First-principles data

| Formula | Symmetry | Functional | Electron effective mass m* [m_0] |
|---|---|---|---|
| triclinic C$_{13}$H$_{14}$AgClN$_2$O$_4$S$_2$ | #2 | r2SCAN+rVV10 | 3.50 |